DFT results

FeNbSe₂ (P2₁/c) by HSE06 => calculated band gap 0.00 eV
Sr₃Pd₈Ag (R3m) by r2SCAN => calculated band gap 0.00 eV
Ca(BC₄N₄)₂·3H₂O (P1̄) by HSE06 => calculated band gap 7.30 eV
NaGd(SO₄)₂ (P2₁/m) by r2SCAN => calculated band gap 4.38 eV
Mg₂GaPN₄ (Pmn2₁) by HSE06 => calculated band gap 4.05 eV
CsSmP₄O₁₂ (P2₁/c) by HSE06 (remark: 4f levels left out) => calculated band gap 7.59 eV
ScZrCo (Cmc2₁) by r2SCAN => calculated band gap 0.00 eV
Sr₅Bi₂Te₂S₆ (P3̄m1) by HSE06 => calculated band gap 1.60 eV
Ce2CuBr8 (P1) by HSE06 => calculated band gap 2.00 eV
MnRhIrGa (F4̄3m) by r2SCAN => calculated band gap 0.00 eV
CaHfSb2 (R-3m) by HSE06 => calculated band gap 0.00 eV
Li₂Mn₂N₃ (C2/m) by HSE06 => calculated band gap 0.00 eV